Simulation summary

tetragonal Ir5MgY2B2 (P4/mbm) | DFT (r2SCAN) | calculated energy gap including spin-orbit interaction: 0.00 eV
hexagonal BiSc2Sb (P63/mmc) | hybrid DFT (HSE06) | calculated energy gap including spin-orbit interaction: 0.00 eV
CaTiIr2Ga (I-4m2) | DFT (r2SCAN) | calculated energy gap including spin-orbit interaction: 0.00 eV
rhombohedral BiPm3Cs4S8 (R-3m) | hybrid DFT (HSE06) (remark: 4f levels left out) | calculated energy gap including spin-orbit interaction: 2.86 eV
monoclinic Pd6Mn5Sb (P2/m) | DFT (r2SCAN) | calculated energy gap including spin-orbit interaction: 0.00 eV
monoclinic Au2Fe (C2/m) | DFT (r2SCAN) | calculated energy gap including spin-orbit interaction: 0.00 eV
monoclinic Sn4In2Sr3 (C2/m) | hybrid DFT (HSE06) | calculated energy gap including spin-orbit interaction: 0.00 eV
monoclinic AuLa4TeSe2 (P2/m) | r²SCAN+rVV10 | calculated energy gap including spin-orbit interaction: 0.00 eV